Computed values

tetragonal TaCo₉Al₂ (space group P4/mmm) was studied in r²SCAN, where its Re ε_r at 633 nm wavelength equals -0.75 and its imaginary part of the dielectric constant at a wavelength of 633 nm equals 25.

Within r²SCAN, Pd2P (space group Pnma) is found to have a Re ε_r at 633 nm wavelength of -3.2 and an imaginary part of the dielectric constant at a wavelength of 633 nm of 20.

tetragonal Y₂HfAlN (space group P4/mmm) was studied in r²SCAN, where its Re ε_r at 633 nm wavelength equals 5.5 and its imaginary part of the dielectric constant at a wavelength of 633 nm equals 25.

TiRh2Cu (space group P4/mmm) was studied in r²SCAN, where its Re ε_r at 633 nm wavelength equals 14 and its imaginary part of the dielectric constant at a wavelength of 633 nm equals 45.

Within r²SCAN, Ti10RhSb5 (space group I422) is found to have a Re ε_r at 633 nm wavelength of -0.21 and an imaginary part of the dielectric constant at a wavelength of 633 nm of 14.

hexagonal Mg₂Zr₂GaAl (space group P6̄m2) was studied in r²SCAN, where its Re ε_r at 633 nm wavelength equals 4.9 and its imaginary part of the dielectric constant at a wavelength of 633 nm equals 19.

Within r²SCAN, MgNi2In2 (space group P21/m) is found to have a Re ε_r at 633 nm wavelength of 3.7 and an imaginary part of the dielectric constant at a wavelength of 633 nm of 12.

Within r²SCAN, cubic Ru₂GaSn (space group Fm3̄m) is found to have a Re ε_r at 633 nm wavelength of 9.5 and an imaginary part of the dielectric constant at a wavelength of 633 nm of 12.